ωB97X-D3(BJ) run on insertion SiH2I2(g) + SiHCl(g) → SiH2ClSiHI2(g) finished: separation in the product of the silicon and hydrogen atoms whose bond was cleaved = 3.12 Å, product Mayer bond order for the broken silicon–hydrogen bond = 0.00, Si-Si distance (new bond in the product) = 2.31 Å, Si-Si Mayer bond order (new bond in the product) = 0.92, Si–H internuclear separation for the product's new bond = 1.48 Å, product Mayer bond order for the newly created Si–H bond = 0.95
PBEsol on HSE06 geometries run on baddeleyite (ZrO2), complex formed by Mg substituting for Zr and the O vacancy, charge +1, spin 1/2, on the O site with 3 Zr at a mean 2.09 Å, about C1 symmetry, nucleus: Zr with 7 O at 2.09 to 2.34 Å, 3.9 Å from the atom with the most spin (remark: this charge is never the stable one; the isotropic part is numerically unsure by about 3 MHz; the isotropic part lacks core polarization) finished: a_iso(⁹¹Zr) = 2.01 MHz
rev-vdW-DF2 run on reaction Si2H6* → SiH3SiH2* + H* on Si-terminated CoSi2(111) precovered with 1.8 PF3 per nm², cell cross-section 1.12 nm^2 (remark: this method missed its lab check on clean surfaces' barriers; the barrier may be far too high, as the top wasn't joined to the reactant; no saddle, as the path falls straight to the products) finished: barrier along the proposed path, relative to the adsorbed reactant = 0.36 eV
PBE0-D3(BJ)//ωB97X-D3(BJ) run on gas-phase dissociative electron attachment e⁻ + SbCl3(NMe3) → SbCl2(NMe3) + Cl⁻ (remark: not checked against measurements) finished: thermodynamic threshold (T = 0 K) = -0.04 eV
r²SCAN on HSE06 geometries run on HfZrO4 [Pc], complex formed by Si substituting for Hf and an O self-interstitial, polar orthorhombic phase, Hf and Zr in alternate (001) planes, charge -1, spin 1/2, about C1 symmetry, nucleus: Zr with 8 O at 2.10 to 2.39 Å, 2.14 Å from the atom with the most spin (remark: this charge is never the stable one) finished: net spin within the atom's Voronoi cell = -0.013 electrons
LDA on r²SCAN+rVV10 geometries run on a shorted capacitor of polar (Pca21) Hf0.5Zr0.5O2 (111) between Ir(111) electrodes, 6 cation planes thick, ordered alloy, fcc Ir strained to fit the film, abrupt single-domain model, polarization counted from cubic fluorite, with 1/2 O removed and 1/2 N added for each outermost cation at its top interface (remark: not checked against measurements) finished: ferroelectric modulation of the two-interface mean electron barrier (P↑ minus P↓) = -0.19 eV, net energy change on reversing the polarization from down to up = 0.03 J m-2
G0W0@ωB97X-D3(BJ)//ωB97X-D3(BJ) run on gaseous Mg(CF3)2, name: bis(trifluoromethyl)magnesium (remark: not checked against measurements) finished: binding energy of occupied level 8, counted from the highest, with levels of like energy grouped = 22.8 eV, binding energy of occupied level 9, counted from the highest, with levels of like energy grouped = 37.5 eV, binding energy of occupied level 10, counted from the highest, with levels of like energy grouped = 40.3 eV
ωB97M-V/C-PCM//B3LYP-D4 run on the aqueous cleavage of the Si-O bond of Si-OH at a bridgehead of the cage Si(OSiH2O)3SiH (a cluster model of SiO2) by OH⁻, 3 further explicit waters, etchant at 1 mol/L, associative path (remark: this method missed its lab check) finished: ΔG‡(25 °C, largest rise from reactants or any earlier minimum) = 67.0 kJ/mol, common logarithm of the transition-state theory (TST) rate per bond per second in 1 molar etchant at 25 °C = 1.1
DFT (r2SCAN) run on InGaZnO4 [P2/m], complex formed by Sn substituting for In and W substituting for In, ordered cations, on the In site with 6 O neighbours (mean 2.19 Å) and the In site with 6 O neighbours (mean 2.19 Å), spin 1 μB at q = +3 and 2 μB at q = +2, metastable configuration at q = +2 (remark: the pair isn't bound at some charges; from an extrapolated curve; such barriers missed their lab check, and real ones can be far lower) finished: classical electron-capture energy barrier from the crossing of the configuration-coordinate curves, initial charge +3 = 0.11 eV, Marcus barrier for electron capture in charge state +3 = 0.11 eV, E_b (Marcus), hole capture, q = +2 = 0.16 eV
TASK on r²SCAN geometries run on 4H-SiC (P63mc) with Zn on 1.56% of the Si sites (7.6×10²⁰ cm⁻³), periodic array of neutral dopants, site beside 4 C (hexagonal), at the undoped r2SCAN lattice, site symmetry 3m, no spin-orbit coupling (remark: not checked against measurements; another form is close in energy, and other methods may prefer it; one dopant per cell can't show mixed charge states) finished: number of free carriers per dopant atom in the host bands = 0.00
r²SCAN on r²SCAN+rVV10 geometries run on (Gd_Hf, V_O) defect pair at the 180° domain wall parallel to (100) in the polar orthorhombic Pca2₁ phase of Hf0.5Zr0.5O2, tetragonal pattern switched across the wall, aligned polar layers, cations layer-ordered with planes alternating along c, charge state +1, defect positions (0, 0, 0) and (0.25, -0.25, 0.25) relative to the non-polar parent cell, O site of coordination 3, one defect per 51 Å² of wall, oxygen moving across the cation plane as the wall steps (remark: not checked against measurements; the wall slides freely from some places; a well on the path isn't counted; uncorrected for its images' field, which can attract the wall) finished: overall barrier to wall passage through the defect, lower-barrier direction = 1.485 eV, E_a for domain-wall motion past the defect (overall, hard direction) = 1.512 eV
PBEsol on r²SCAN geometries run on NbSi2 [P6222], Ag migration by the vacancy mechanism, on Nb's site, paired with a vacancy of Nb, rich limits set by the pure elements or spontaneous vacancies, ignoring other compounds (remark: the same calculation in r2SCAN missed its lab check; an upper bound; diffusion in real samples may be far faster) finished: activation energy for diffusion including vacancy formation in the niobium-rich limit = 8.52 eV, activation energy for diffusion including vacancy formation in the silicon-rich limit = 6.54 eV
r²SCAN+rVV10 run on Si(100)-(2×1), with one OH and one H on each dimer, and every OH on the same side of the row, band of the bend of SiH bonded to three Si (4 modes per cell) at the reacting site before the step O-H* + O-MoO2Cl* → (O)2MoO2* + HCl (earlier: MoO2Cl2 binds at O-H and loses Cl as HCl), 1.2 nm² cell (remark: not checked against measurements) finished: infrared intensity I_⊥ (per cell, field perpendicular to the surface plane) = 0.6 km/mol
LAK on r²SCAN geometries run on amorphous Ga-Zn-O with Ga:Zn = 1:1, O atom (bonded to 1 Ga and 3 Zn; 2.89 Å from the defect) at interstitial H (charge +1; as a hydroxyl; nearest metals Zn at 2.4 Å, Zn at 2.4 Å, Zn at 2.4 Å, Zn at 2.7 Å and Ga at 2.7 Å) (remark: such values missed their lab check; a learned potential made the glass) finished: oxygen-17 quadrupolar coupling C_Q = 3.36 MHz
LAK on r²SCAN geometries run on amorphous In2O3, In atom (bonded to 5 O; 2.90 Å from the defect) at interstitial H (charge +1; as a hydroxyl; nearest metals In at 2.4 Å, In at 2.6 Å, In at 2.7 Å, In at 2.9 Å and In at 3.0 Å) (remark: such values missed their lab check, which had only other elements; a learned potential made the glass; the sign means little, as η is near 1) finished: C_Q (e²qQ/h) of ¹¹⁵In = -204 MHz
DFT (r2SCAN) run on Fd-3m diamond doped to a level of 1.4×10²¹/cm³ by replacing 0.781% of its C with Si, regularly spaced neutral dopants, constrained to the pristine r2SCAN cell, no SO coupling (remark: not checked against measurements) finished: dopant-induced VB edge shift (host-core reference) = 0.072 eV, Bloch character retained by the valence band edge = 96 %, Si character of the VBM = 2.1 %, CBM energy of the doped crystal relative to the pristine CBM, after alignment at the host cores = -0.022 eV, unfolded spectral weight of the conduction band minimum = 98 %, fraction of the conduction band edge state on silicon = 2.4 %
HSE06 on r²SCAN geometries run on amorphous InGaZnO_x (In/Ga/Zn molar ratio 3/2/1), O atom (bonded to 1 In and 2 Ga; 3.25 Å from the defect) at an O vacancy (charge 0; the missing O was bonded to 1 In and 2 Ga; nearest metals Ga at 1.5 Å, In at 1.9 Å, Ga at 2.2 Å, Ga at 3.4 Å and Ga at 3.5 Å) (remark: such values missed their lab check; a learned potential made the glass) finished: oxygen-17 quadrupolar coupling C_Q = 5.24 MHz
RPBE//rev-vdW-DF2 run on reaction Hf(NH2)Cp2Cl* → Hf(NH2)Cp2* + Cl* on Hf/N-terminated HfN(100) (remark: this method puts whole depositions too far uphill) finished: energy of reaction with all species adsorbed separately = -0.15 eV
DFT (r2SCAN) run on amorphous InGaZnO_x (In/Ga/Zn molar ratio 1/3/6), In atom (bonded to 6 O; to 5 O without the defect; 3.30 Å from the defect) at an O vacancy holding one H (charge -1; as H on metal; the missing O was bonded to 1 Ga and 3 Zn; nearest metals Ga at 1.8 Å, Zn at 2.0 Å, Zn at 2.0 Å, Zn at 2.6 Å and In at 3.3 Å) (remark: such values missed their lab check, which had only other elements; a learned potential made the glass; it may ionize in a larger cell; metals trap two of the electrons, and in HSE06 such forms are almost never as stable as charge +1) finished: C_Q (e²qQ/h) of ¹¹⁵In = -83 MHz, electric-field-gradient (EFG) asymmetry η = 0.14
HSE06-D3(BJ)//r²SCAN+rVV10 run on amorphous HfOF2, reaction Hf(NMe2)* + F* + HNMe2(g) → Hf(NMe2)2* + HF(g) at a top Hf atom (originally bonded to 6 F), 1.39 nm² cell (remark: not checked against measurements; one site of one small amorphous model) finished: energy of reaction for ligand uptake = 0.59 eV
DD-RSH-CAM + a hydrogenic model with r²SCAN's band mass run on GaAlSb2 [P-4m2], interstitial Na atom, atomically ordered alloy (remark: a lower state may be missing; spin-orbit coupling matters here, and is left out; this method missed its lab check) finished: transition level ε(1+/0) measured from the VBM = 1.15 eV, transition level ε(1+/0) measured down from the CBM = 0.01 eV
DFT (r2SCAN) run on Al [Fm-3m], one helium atom captured by a single vacancy, He coordinated by 12 Al (remark: rough, from a coarse k-mesh) finished: relaxation volume ΔV_rel = 2.5 Å³
DD-PBE0 on HSE06 geometries run on AlN, complex formed by Ge substituting for Al and S substituting for N, charge -1, spin 1/2, about Cs symmetry, nucleus: S with 3 Al at 2.18 to 2.20 Å and 1 Ge at 2.52 Å, part of the defect, 2.52 Å from the atom with the most spin (remark: the sign means little, as η is near 1) finished: C_Q(³³S) = 1.11 MHz
PBEsol ΔSCF on r²SCAN+rVV10 geometries run on α-cristobalite SiO2(101) surface with 4.9 single silanol groups per nm², C atom (in a molecule with no bond to the surface; bonded to H and 2 C; one of 2 alike) of intact adsorbed Pd(acac)2, adsorption density 0.61 nm⁻² (remark: its lab check passed, but had no case like this) finished: C 1s core-level binding energy (CLBE, from the surface's pre-adsorption vacuum level, aligned to one measured peak) = 290.06 eV